Simulation summary

[PET-OMat-S (machine-learned potential)] Sr₄Sb₂N [I4/mmm]: Voigt–Reuss–Hill shear modulus = 18.66 GPa, VRH-averaged elastic modulus E = 48.19 GPa, elastic tensor component C11 = 61.17 GPa, elastic tensor component C12 = 26.87 GPa, elastic tensor component C13 = 25.46 GPa, elastic tensor component C33 = 68.10 GPa
[rVV10] Mo₄S₄Se₃Te [P1], I substituting for S (I_S) (site 1 of 4), substituted fraction x = 1/8 (remark: doubtful: it relaxed to a cell whose proportions differ from the given one's by over 8%): theoretical widest gap in the density of states around EF = 0.424 eV, theoretical E_gap (HOMO-LUMO) = 0.000 eV
[r2SCAN+D3(BJ)+SOC] LiAuHg4In2S8 [Pm] (remark: doubtful: it includes the strain energy of another functional's geometry): mixing energy relative to LiHg₂InS₄ and AuHg₂InS₄ in the Pmn21 structure = 0.651 meV per atom
[PBEsol] NbMo₂Se₄Te₂, 2D form: density of electronic states g(E) within roughly 0.4 eV on either side of the Fermi level = 0.443 states/eV per atom
[LDA] Ti₂Ag [I4/mmm], (100)-oriented surface, 7.3-Å-thick slab: work function φ = 3.80 eV
[HSE06] Sc₂SbBi [P6₃/mmc], Ti substituting for Sc (Ti_Sc), substituted fraction x = 1/16 (remark: doubtful: a missing or small moment may come from starting with too little spin, or none): density of electronic states g(E) within roughly 0.4 eV on either side of the Fermi level = 0.251 states/eV per atom
[PBEsol] Ti₅Ru₈Al₃ [P2/m], neutral Ru antisite on the Ti site (Ru_Ti) (next to 1 Al, 8 Ru and 5 Ti), 32-atom simulation cell, with respect to the elemental phases: E_f = 2.62 eV
[HSE06] Fe₂Si [P3̄m1], Sb substituting for Si (Sb_Si), x_Sb = 25%: density of electronic states g(E) within roughly 0.4 eV on either side of the Fermi level = 0.365 states/eV per atom, spin polarization P close to the Fermi level = -21.86 %, total spin magnetic moment of the cell = 21.53 μ_B, maximum spin magnetic moment on a single atom = 3.146 μ_B
[r2SCAN+D3(BJ)] In₂S₃ [Cm], 2D form, 3-layer stack (remark: doubtful): electron band mass = 0.43 m_0
[HSE06] TiV [P4/nmm], (001)-oriented surface, 6.4-Å-thick slab: work function φ = 3.26 eV
[PBEsol] Sc₂CuGa₂ [C2/m], (010)-oriented surface, 8.2-Å-thick slab: work function φ = 4.00 eV
[r2SCAN] WMo₂Ge₃Si₃ [Cm]: cell parameter a = 8.629 angstrom, lattice parameter b = 3.264 angstrom, c-axis lattice parameter = 9.799 angstrom
[PBEsol] AuBiTe [P2₁3], (001)-oriented surface, 13.8-Å-thick slab: density of electronic states g(E) within roughly 0.2 eV on either side of the Fermi level = 0.415 states/eV per atom
[MS-PBEl] C14 TaV₂: density of electronic states g(E) within roughly 0.4 eV on either side of the Fermi level = 0.990 states/eV per atom
[r2SCAN] BaCuSnSb [Cmcm]: density of electronic states g(E) within roughly 0.2 eV on either side of the Fermi level = 0.356 states/eV per atom
[PBEsol] Y₃MnAu₅ [R3̄], Cd substituting for Au (Cd_Au) (8-fold site), substituted fraction x = 1/20: cell parameter a = 8.430 angstrom, c-axis lattice parameter = 17.96 angstrom, ⟨d⟩ from the doped site to its 2 NNs = 2.843 angstrom, change in average atomic volume = 0.566 %